First-principles data

[HSE06 hybrid DFT] SrBa2O3 (I4/mmm, no. 139): calculated band gap = 3.46 eV
[r2SCAN+rVV10] Pb2GaNa (C2221, no. 20): formation energy = -0.08 eV per atom
[PBE+D3] BiCl (bismuth(I) chloride) (C2/m, no. 12): density = 6.58 g/cm³
[GGA-PBEsol] ZrSc2S4 (Cmmm, no. 65): density = 3.86 g/cm³, states at Fermi level = 0.43 per eV per atom